Crystal; Space group; Case; Method; Result
tetragonal Pt9CrTi2; P4/mmm; -; r2SCAN meta-GGA; bulk modulus K 248 GPa
orthorhombic Ni3Sr3Si7; Amm2; -; r2SCAN meta-GGA; "ħω_p (intraband, unscreened) 3.87 eV; minimum unscreened plasma energy over polarizations 2.04 eV; lowest plasmon energy 15.01 eV; −ε′/ε″ (633 nm) 0.07; solar absorptance of an opaque sample 43 %; visible transmittance T_vis at a film thickness of 10 nm 36 %"
orthorhombic ZnY2As; Amm2; -; r2SCAN meta-GGA; "C11 142 GPa; C12 63.7 GPa; C13 30.6 GPa; C22 122 GPa; C23 47.7 GPa; C33 159 GPa"
orthorhombic GaIrNb14; Cmmm; -; r2SCAN meta-GGA; "electron occupation of the 4d subshell per niobium atom 4.2; Nb 4d-band center vs. EF (occupied states) -1.82 eV; electron occupation of the 5d subshell per iridium atom 7.8; Ir 5d-band center vs. EF (occupied states) -3.59 eV; electron occupation of the 4s subshell per gallium atom 1.1; Ga 4s-band center vs. EF (occupied states) -7.17 eV"
monoclinic Al3Cr4Ta2C3; C2/c; -; r2SCAN meta-GGA; "principal component of the electric field gradient at the tantalum site -2.36 ×10²¹ V/m²; Ta-site field-gradient asymmetry parameter 0.58; magnitude of the Ta quadrupole coupling constant 181 MHz; position of the highest-frequency peak in the tantalum NQR spectrum 37.4 MHz"
orthorhombic CrCa2SrF8; Pmmm; -; r2SCAN+U shifted to the HSE06 gap; "long-wavelength limit of the optical refractive index n∞ 1.47; high-frequency dielectric constant 2.17; index of refraction n for 589 nm light 1.48; optical anisotropy Δn in the long-wavelength limit 0.024; optical anisotropy Δn (589 nm) 0.025; reciprocal dispersive power 100"
orthorhombic NO2SbF6; Cmmm; -; r2SCAN+rVV10; "principal component of the electric field gradient at the antimony site -3.39 ×10²¹ V/m²; Sb-site field-gradient asymmetry parameter 0.69; magnitude of the Sb quadrupole coupling constant 44.5 MHz; position of the highest-frequency peak in the antimony NQR spectrum 12.4 MHz; principal component of the electric field gradient at the nitrogen site 0.39 ×10²¹ V/m²; N-site field-gradient asymmetry parameter 0.81"
monoclinic Pt2BaGeSb; P2_1/m; -; r2SCAN meta-GGA; DOS at EF with SOC 0.43 per eV per atom
orthorhombic In3Zn2La2; Cmcm; -; r2SCAN meta-GGA; "electron occupation of the 5d subshell per lanthanum atom 2.2; La 5d-band center vs. EF (occupied states) -1.76 eV; electron occupation of the 4f subshell per lanthanum atom 0.1; La 4f-band center vs. EF (occupied states) -1.18 eV; electron occupation of the 3d subshell per zinc atom 10; Zn 3d-band center vs. EF (occupied states) -7.43 eV"
MgRh4Zn5; C2/m; -; r2SCAN meta-GGA; "real relative permittivity (n² − k²) at 633 nm -4.2; absorptive part ε2 of the complex permittivity for 633 nm light 23"
orthorhombic In2Ir2RhY3Ge; Amm2; -; r2SCAN meta-GGA; "wavelength of the reflectance dip 600 nm; reflectivity at the dip 45 %"
K4TlPu3O12; Fmmm; -; r2SCAN meta-GGA; "me* along b 3.1 m₀; effective mass of electrons along the crystallographic a axis 4.1 m₀; c-axis electron effective mass 16 m₀"
tetragonal PdW2Ta3; P4/mmm; -; r2SCAN meta-GGA; "electron occupation of the 5d subshell per tantalum atom 3.9; Ta 5d-band center vs. EF (occupied states) -2.60 eV; electron occupation of the 5d subshell per tungsten atom 5.1; W 5d-band center vs. EF (occupied states) -2.34 eV; electron occupation of the 4d subshell per palladium atom 9.1; Pd 4d-band center vs. EF (occupied states) -4.18 eV"
trigonal IrCaAsO6; P-31c; -; r2SCAN meta-GGA; "electron DOS mass mde 21 m₀; Nc at 300 K 2.4e+21 cm⁻³; gap to the next-higher conduction band in the same spin channel 0.06 eV; hole effective mass 1.4 m₀; hole density-of-states effective mass 3.4 m₀; NV (300 K) 1.6e+20 cm⁻³"
Sr2AuIn3; Fmmm; -; r2SCAN meta-GGA; "ħω_p (intraband, unscreened) 4.31 eV; minimum unscreened plasma energy over polarizations 3.42 eV; lowest plasmon energy 10.82 eV; −ε′/ε″ (633 nm) 0.53; solar absorptance of an opaque sample 38 %; visible transmittance T_vis at a film thickness of 10 nm 36 %"
monoclinic MnAsTe; P2_1/c; -; HSE06 hybrid DFT; calculated band gap in one spin channel 1.27 eV
tetragonal Al5PtLa; P4/mmm; -; r2SCAN meta-GGA; "absorption cross section per unit volume of a small sphere in water from 400 to 700 nm 14 μm²/μm³; absorption cross section per unit volume of a small sphere in water from 700 to 1350 nm 6.1 μm²/μm³"
rhombohedral MnNiI4; R-3m; -; r2SCAN+U+rVV10; total magnetic moment per atom 0.50 Bohr magnetons per atom
monoclinic YCd4O10B3; Cm; -; r2SCAN + SOC; "SOC-induced valence-band spin splitting 1 meV; valence-band spin-splitting strength αv 0.05 eV Å; spin splitting ΔCB 0.00 meV"
tetragonal FeCr; P4/nmm; -; r2SCAN meta-GGA; Fermi-level density of states 0.60 per eV per atom
tetragonal PtIr3Ba2Sb4; P-4m2; 121Sb Mössbauer spectrum; r2SCAN meta-GGA; average isomer shift relative to InSb 1.43 mm/s
Hf7B4C4; Immm; -; r2SCAN meta-GGA; "wavelength of the reflectance dip 660 nm; reflectivity at the dip 43 %"
C12H10CuIN4; P-1; -; HSE06 hybrid DFT; "calculated min. direct gap 3.35 eV; calculated SOC-corrected band gap 3.30 eV; calculated lowest direct bandgap including spin-orbit interaction 3.32 eV"
monoclinic CuZr2As; P2_1/m; -; r2SCAN meta-GGA; "average Bader volume of Zr 15.6 Å³; average Bader volume of Cu 18.4 Å³; average Bader volume of As 22.5 Å³"